r2SCAN ΔSCF on r2SCAN+rVV10 geometries run on SiO2(101) (α-cristobalite, OSiMe3: 2.4 nm⁻², OH: 2.4 nm⁻²), surface C atom (bonded to 3 H, and to C of the adsorbate; 1.3 Å below the adsorbate-free surface's top heavy atom) beside reacted trifluoroacetylacetone (enol) (turned into C6H8F3O2 (with CH3 from the slab, on Si)), adsorbed at an areal density of 0.61/nm² (remark: its lab check passed, but had no case like this; one of several forms of this termination; other products may be lower) finished: BE(C 1s) relative to E_vac of the surface prior to adsorption (single-line experimental calibration) = 289.36 eV
HSE06 ΔSCF on r2SCAN+rVV10 geometries run on clean monoclinic HfO2(001) surface, C atom (bonded to 3 H and C; 1.9 Å above the adsorbate-free surface's top heavy atom) of intact adsorbed AlEt3, adsorbed at an areal density of 0.95/nm² (remark: its lab check passed, but had no case like this; the surface is metastable, as it has a lower form; at best metastable, as a reacted form is lower) finished: BE(C 1s) relative to E_vac of the surface prior to adsorption (single-line experimental calibration) = 290.35 eV